First-principles data

Task: estimate the r2SCAN+rVV10 result for KPb12MoS14 in R-3, rhombohedral (remark: the magnetic order is undecided).
Answer: largest site-resolved magnetic moment 2.06 μB, spontaneous magnetization 0.05 T and lowest energy among non-FM spin configurations, referenced to FM 1 meV per magnetic atom

Task: estimate the r²SCAN result for BaLaThSc2Si2S in P4/nmm, tetragonal (remark: the magnetic order is undecided).
Answer: largest site-resolved magnetic moment 0.29 μB, spontaneous magnetization 0.00 T, magnitude of the spin polarization at the Fermi level 0.00 % and lowest energy among non-FM spin configurations, referenced to FM -2.1 meV per magnetic atom